DFT results

With PBEsol + Boltzmann transport with a constant relaxation time, we obtain for Mg2Rh5GeB2 [P4/mbm] (r2SCAN structure) (remark: the same calculation in r2SCAN missed its lab check on Hall coefficients for a constant mean free path) a 295 K ordinary Hall coeff. (low field, B along a, − for electrons, + for holes) of 11.6 ×10⁻¹⁰ m³/C, a normal Hall coefficient at 295 K in a weak magnetic field parallel to c (negative for n-type conduction) of 7.54 ×10⁻¹⁰ m³/C and a direction-averaged ordinary low-field Hall coefficient R<sub>H</sub> at 295 K (negative for electrons) of 10.2 ×10⁻¹⁰ m³/C.